Computed values

crystal, symmetry, case, method, result, experiment
Ba2HfS4, No. 139, (001)-plane biaxial strain: -2.25%, PBEsol, average volume per atom 25.8 Å³/atom, -
Be3ZnCd2S4Se2, No. 1, -, PET-OMAD-S (machine-learned potential), incompressibility 73 GPa, -
aluminum niobate, No. 18, -, DD-r2SCANH, theoretical Eg^dir 4.727 eV, -
TiCo2Ge, No. 225, (110)-plane biaxial strain: -1%, vdW-DF-cx, magnetization M 0.41 μB per atom, "unstrained TiCo2Ge (L2_1, Fm-3m): saturation moment per atom 0.485 μB"